Computed values

| Crystal | Space group | Case | Functional | Remark | Result |
|---|---|---|---|---|---|
| monoclinic HfO2 | P21/c | S on O's site next to interstitial Li, charge +1, on the O site with 3 Hf at 2.04 to 2.14 Å | DFT (r2SCAN) | - | Bader charge of Hf (one atom 3.0 Å from the defect's centre) 2.55 e; Bader charge of O (one atom 3.0 Å from the defect's centre) -1.35 e; Bader charge of O (mean over 2 atoms 3.1 Å from the defect's centre) -1.32 e; Bader charge of O (one atom 3.2 Å from the defect's centre) -1.29 e; Bader charge of Hf (one atom 3.3 Å from the defect's centre) 2.63 e; Bader charge of Hf (one atom 3.6 Å from the defect's centre) 2.66 e |
| Hf0.5Zr0.5O2 in the polar orthorhombic Pca2_1 structure with N substituted on 3.12% and F on 3.12% of the anion sites | - | stress-free boundary conditions, one quasirandom Hf16Zr16O60N2F2 simulation cell, whole-cell polarization switching that swaps polar and spacer layers | HSE06 on r²SCAN+rVV10 geometries | - | computed band gap (at the transition state) 5.44 eV |
| amorphous Ga-Zn oxide (Ga:Zn = 1:1) | - | Zn atom (bonded to 4 O; 3.76 Å from the defect) at an O vacancy (charge 0; the missing O was bonded to 3 Ga; nearest metals Ga at 1.5 Å, Ga at 1.9 Å, Ga at 2.1 Å, Zn at 3.2 Å and Zn at 3.6 Å) | LAK on r²SCAN geometries | such values missed their lab check; a learned potential made the glass; includes a lasting rearrangement of the glass | quadrupole coupling C_Q of ⁶⁷Zn -21.4 MHz |
| gaseous Se(NH2)2 | - | name: diamidoselenium | binary-encounter-Bethe (BEB) theory on G0W0 levels//ωB97X-D3(BJ) | not checked against measurements | electron energy at the peak of the ionization cross section 68 eV |
| N-on-O substitutional defect near the amorphous Al2O3/amorphous InGaZnO4 heterointerface | - | 0.4 Å into the amorphous Al2O3 from interface 2, at a site bonded to 2 Al + 2 In, Fermi level at the VBM of amorphous InGaZnO4, against N2 molecules and O2 molecules | hybrid DFT (HSE06) | one site in one model; includes a wider rearrangement of the stack; not checked against measurements | formation energy (charge +2) 1.00 eV; formation energy (charge +1) 3.14 eV |
| the gas-phase reaction Zr(iBu)(OMe)3 → Zr(OMe)3 + iBu | - | - | a collision-limit estimate on PBE0-D3(BJ) | not checked against measurements | log10 of an upper bound on the high-pressure rate constant in s⁻¹ (400 °C) -1.0 |
| α-cristobalite SiO2(101) slab with single (Q3) silanols at a coverage of 4.9 nm⁻² | - | O atom (in C9H22O4V; bonded to H and V; accepting 2 H bonds from O, donating an H bond to O) of the adsorbed product of the step O-H* + VO(OiPr)3 → O-V(OH)(OiPr)3*, surface concentration Γ = 0.61 nm⁻² | PBEsol ΔSCF on r²SCAN+rVV10 geometries | not checked against measurements; the product may have lower forms | core-level O 1s binding-energy shift (relative to O bonded to V in gaseous VO(OiPr)3) 0.55 eV |
| a free-standing (001) film of 6 cation layers cut from polar orthorhombic (Pca21) ZrO2 | - | polar axis c, 1×2 cell, with 1 × (F⁻ added on the positive face and O replaced by F on the negative face) per 53 Å² cell | HSE06 on r²SCAN+rVV10 geometries | not checked against measurements; includes the effect of the field from its faces' net charge; rough, as the bare film leaves this phase | energy change from the bare film (per pair of charges put on the faces, taking up HF and giving off H2O, negative if favorable) -0.366 eV |
| C_Si with added H near the interface of SiO2 on the 4H polytype of SiC, (11-20) face | - | 4H-SiC side, 0.9 Å from interface no. 1 | hybrid DFT (HSE06) | one site in one model; not checked against measurements | binding energy (positive if bound) relative to a free H atom (charge +1 before and after) 4.42 eV; binding energy (positive if bound) relative to a free H atom (charge -1 before and after) 3.74 eV; binding energy (positive if bound) relative to a free H atom (Fermi level at the VBM of 4H-SiC) 4.15 eV; binding energy (positive if bound) relative to a free H atom (Fermi level at mid-gap of 4H-SiC) 2.58 eV; binding energy (positive if bound) relative to a free H atom (Fermi level at the CBM of 4H-SiC) 3.74 eV |
| alpha-gallium mononitride | - | aluminum-vacancy pair (AlGa–VN), total magnetization (μB): 0 for q = +3, 1 for q = +2 | HISS | one charge is never the lowest (negative U); the pair isn't bound at some charges; such values missed their lab check | emission width at 0 K (electron capture at charge +3) 0.43 eV |
| C interstitial near the Al2O3/4H-SiC(0001) interface | - | 1.7 Å into the amorphous Al2O3 from interface 2, the C face, (000-1), of 4H-SiC against Al2O3, bonded to 1 Al + 2 O at charge 0, bonded to 2 Al + 1 O at charge -4, Fermi level at the VBM of 4H-SiC, against graphite | HISS | one site in one model; includes a wider rearrangement of the stack; its rebonding leaves an atom further out short of a bond; involves a charge that breaks a bond of the interface's own; the defect moves or rebonds away from this site; not converged with the cell's size; not checked against measurements | formation energy (charge -1) 3.83 eV |
| polar orthorhombic Hf0.5Zr0.5O2 (space group Pca2_1) with 6.25% of the cations replaced by Al and 6.25% by Ta | - | uniform switching with polar-spacer interchange, (001) film, ε_biax = 0%, one quasirandom Hf14Zr14Al2Ta2O64 cell | HSE06 on r²SCAN+rVV10 geometries | not checked against measurements; may be too low, as this method's own top may lie elsewhere | switching barrier 30.7 meV per formula unit |
| amorphous indium-gallium oxide (1:1 In:Ga) | - | In atom (bonded to 5 O; 3.50 Å from the defect) at an O vacancy with one H 2.1 Å away (charge -1; as H on metal; the missing O was bonded to 1 In and 2 Ga; the metals nearest to the vacant site are Ga at 1.4 Å, In at 1.7 Å, Ga at 2.5 Å, Ga at 3.4 Å and Ga at 3.4 Å) | DFT (r2SCAN) | such values missed their lab check, which had only other elements; a learned potential made the glass; the structure isn't a minimum in HSE06; metals trap two of the electrons, and in HSE06 such forms are almost never as stable as charge +1 | quadrupole coupling C_Q of ¹¹⁵In 122 MHz; field-gradient asymmetry η 0.54 |
| Mg in place of Hf at the 180° domain wall on (100) in polar orthorhombic (Pca21) HfO2 | - | with the tetragonal pattern kept and the polar layers in register, charge -2, defect at (0, 0, 0) of the non-polar parent's cell, one defect per 51 Å² of wall, wall moving with oxygen staying in its cation tetrahedron | r²SCAN on r²SCAN+rVV10 geometries | not checked against measurements; depends on the cell's width | barrier for the same area of wall without the defect 0.321 eV |
| amorphous In-Ga-Zn oxide (In:Ga:Zn = 2:3:1) | - | O atom (neighbours Ga at 1.87 Å (which has 4 O), Zn at 1.89 Å (4 O), In at 2.15 Å (6 O), In at 2.20 Å (6 O); 3.97 Å from the defect) at an O vacancy (charge 0; the missing O was bonded to 1 In and 2 Ga; nearest metals In at 1.3 Å, Ga at 1.8 Å, Ga at 2.4 Å, In at 3.3 Å and Zn at 3.5 Å), 1 eV broadening, energy scale calibrated to ZnO's measured peak | r²SCAN with a full core hole | such values missed their lab check; a learned potential made the glass | onset of the O K-edge absorption (where the cross-section reaches 0.25 Mb) 532.79 eV; centroid of the O K-edge absorption (over 528 to 548 eV) 538.96 eV; peak energy of the O K-edge absorption (1st of 3 peaks) 534.8 eV; peak energy of the O K-edge absorption (2nd of 3 peaks) 536.5 eV; peak energy of the O K-edge absorption (3rd of 3 peaks) 539.6 eV |
| Zn2SnO4 (P4122), with 6.25% of Zn replaced by Mo (1.5 × 10^21 cm^-3) | - | periodic supercell, dopant charge state q = 0, site next to 6 O, undoped r2SCAN cell parameters, SOC not included | LAK on r²SCAN geometries | the same calculation in HSE06 missed its lab check | Fermi level above the valence band edge 3.673 eV; rise of the absorption edge 1.394 eV; optical effective mass of the electrons 0.486 m_e; unscreened plasma energy 2.09 eV |
| Ni on the Al sublattice at the Σ3 (112)[1-10] symmetric tilt GB of Cu3Au-structured Al3Sc | - | one impurity atom per 1.64 nm² | DFT-PBEsol | not checked against measurements; the cut leaves faces that lie above the crystal's plain ones | Rice-Wang change in the work of separation per solute atom (negative if embrittling) (solute at its most stable site on either fracture surface) -0.23 eV |
| second transition state in the aqueous cleavage of the Ti-N bond of Ti(NH2)3-NHTi(NH2)3 (a cluster model of a nitrogen-rich nitride of Ti) by HF with H3O⁺ | - | 3 further explicit waters, etchant at 1 mol/L, its parts already together, a path on which the metal first binds the new group; at this point: Ti-N breaks | B3LYP-D4/C-PCM | - | Ti-N distance (bond to the leaving group) 3.425 Å; magnitude of the imaginary frequency 66 cm-1 |
| reconstructed β-Si3N4(0001) without any termination | - | one impact of a neutral 35 eV Ar atom, 0° incidence, aimed 0.1 Å from the midpoint of the widest opening between the uppermost atoms, line of flight 0.24 Å from a N atom lying 1.7 Å beneath the top and 1.54 Å from a Si atom lying 1.9 Å beneath the top, T_slab = 0 K, depths below the topmost host atom (negative above) | r²SCAN molecular dynamics | one trajectory, not a mean | gain in potential energy (at 48.2 fs) 21.40 eV; gain in potential energy (at 90 fs) 21.87 eV; gain in potential energy (at 162.4 fs) 13.21 eV; gain in potential energy (at 184.4 fs) 8.47 eV; gain in potential energy (at 200.2 fs) 6.98 eV; gain in potential energy (at 229.6 fs) 7.13 eV |
| amorphous In-Ga-Zn oxide (In:Ga:Zn = 1:1:2) | - | O atom (bonded to 1 In and 2 Ga; 3.73 Å from the defect) at interstitial H (charge +1; as a hydroxyl; nearest metals Ga at 2.5 Å, In at 2.7 Å, Zn at 2.7 Å, Zn at 2.7 Å and Zn at 2.9 Å) | DFT (r2SCAN) | not checked against measurements; a learned potential made the glass; without the cell's charged background, about 0.2 eV higher per unit of positive charge; with the core hole its sign may differ | initial-state O 1s binding-energy shift (relative to its element's mean in the defect-free film) 0.59 eV; initial-state O 1s binding-energy shift (relative to the same atom without the defect) 0.14 eV |
| (2×2) phase of fcc-site O on Ir(111) at 1/4 ML coverage | - | C atom (bonded to 2 H, N and C) of intact adsorbed HNEtMe, surface concentration Γ = 0.98 nm⁻² | RPBE ΔSCF on r²SCAN+rVV10 geometries | its lab check passed, but had no case like this | core-level C 1s binding energy (from the Fermi level, calibrated to one measured line) 285.26 eV |
| a-HfO2 on a-In2O3 | - | O atom (bonded to 3 In at 2.06 to 2.28 Å; 3.4 Å from the defect's centre; 5.4 Å into the amorphous In2O3 from the interface) at Al on In's site with added H (charge +1; 3.5 Å into the amorphous In2O3 from the interface) in a stack | HSE06 ΔSCF | atoms' shifts narrowly missed their lab check; one small model of the interface; includes a wider rearrangement of the stack | core-level O 1s binding-energy shift (relative to the mean line inside the amorphous In2O3 without the defect) -0.15 eV |
| bare amorphous Al2O3 | - | C atom (in C5H7O2; bonded to 3 H and C; one of 2 alike) of reacted acetylacetone (enol) (split into C5H7O2 (on Al) and H (on O)), coverage 0.90 per nm² | r²SCAN on r²SCAN+rVV10 geometries | one small patch, and a learned potential made the glass; other products may be lower | Bader charge of C (ground state) 0.00 e; Bader charge of C (with the core hole, counting its charge) -1.15 e; adsorbate's gain of Bader electrons with the core hole (which overstates the charge transfer) 0.07; range of the initial-state C 1s shifts over the like atoms (highest less lowest) 0.08 eV |
| OsAl | Pm-3m | free-standing 1.12 nm thick (111) film, 13 atomic layers, both faces Al-terminated, 300 K, current along [10-1] | PBEsol + non-self-consistent spin-orbit coupling on rescaled r²SCAN geometries | not checked against measurements | ballistic conductance per width 9.91 G₀/nm; ballistic conductance per cross-sectional area 0.683 ×10¹⁵ S/m²; ratio to the bulk's ballistic conductance per area 0.547; ratio to the bulk's conductivity (at the same constant relaxation time) 0.278 |
| rhombohedral lanthanum aluminium oxide | - | aluminum-site cobalt (CoAl), μ_tot(q = 0) = 0 μB, μ_tot(q = -1) = 1 μB, q = -1 in a metastable atomic configuration | hybrid DFT (HSE06) | a lower electronic state was found; from an extrapolated curve; such barriers missed their lab check, and real ones can be far lower | classical capture barrier from the configuration-coordinate curves (electron capture at charge 0) 0.16 eV |
| V_O–H complex near the m-HfO2(001)/a-SiO2 interface | - | d = 0.7 Å from interface 1 into m-HfO2 | HISS | one site in one model; includes a wider rearrangement of the stack; its rebonding leaves an atom further out short of a bond; the same calculation in HSE06 missed its lab check | transition level above valence band of monoclinic HfO2 (+1/-1) 5.50 eV |
| MoHCp2 adsorbed on Si-terminated Mo5Si3(110) | - | - | rev-vdW-DF2 | - | net Bader charge on the adsorbate -0.08 e; work function change on adsorption (one adsorbate per 1.68 nm²) -1.37 eV; highest harmonic wavenumber of the adsorbate 3150 cm-1 |
| reaction H2* → 2 H* on Si-terminated PtSi(011) (axes b < a < c) precovered with 12.7 Pt per nm² | - | supercell area of 1.58 nm² | optB88-vdW//rev-vdW-DF2 | the same calculation in rev-vdW-DF2 missed its lab check on clean surfaces' barriers; the surface itself rearranges; the layer rearranges into a lower form than its reference; it may split as it lands; the layer has a lower arrangement that the search missed; counts from the reactant's rearranged layer; the layer is metastable | activation barrier from the adsorbed reactant 0.06 eV |
| a free-standing (010) film of 6 cation layers cut from polar orthorhombic (Pca21) Hf0.5Zr0.5O2 | - | polar axis c, Hf and Zr in alternate planes, 2×1 cell, bare, doped with 2 N for O and 1 O vacancy per 53 Å² cell, dopants in the outermost cation layer | r²SCAN+rVV10 | not checked against measurements | mean number of cations bound to N 4; mean bond length of N 2.135 Å; mean Bader charge of N -1.64 e; shortest distance from N to N 5.03 Å; shortest distance from N to O vacancy 4.06 Å; mean change in the bond vectors far from the dopants 0.13 Å |
| wurtzite GaN doped with 33.3% Lu on the cation sites | - | uniform switching path through layered-hexagonal, (0001) film, ε_biax = 0%, one quasirandom Ga32Lu16N48 cell | HSE06 on r²SCAN+rVV10 geometries | not checked against measurements | switching barrier 358.5 meV per formula unit |
| unsaturated As bond with As, Ga and In back-bonds, one each, near the interface of Al2O3 on As-terminated In0.5Ga0.5As(001) | - | 1.4 Å into the In0.5Ga0.5As from interface 2, the lower As-terminated (001) face of In0.5Ga0.5As against Al2O3, total charge 0, reaction: among the atoms of As• + H2S, a step that forms As-S | DFT (r2SCAN) | one path at one site in one model; the start was held apart, and is no minimum; not checked against measurements | reaction energy (final less initial state) -0.32 eV |
| cubic yttrium sesquioxide | #206 | yttrium-site cobalt (CoY), 6-fold O-coordinated Y site, mean distance 2.28 Å, total magnetic moment 4 μB for q = 0 and 3 μB for q = -1 | r²SCAN + one-dimensional multiphonon theory with HSE06 coupling | the carrier changes its orbital on the way; a real capture probably passes through an excited state; such values missed their lab check badly, and real capture can be far faster | direct multiphonon capture cross-section at 300 K (electron capture at charge 0) 1.7e-24 cm² |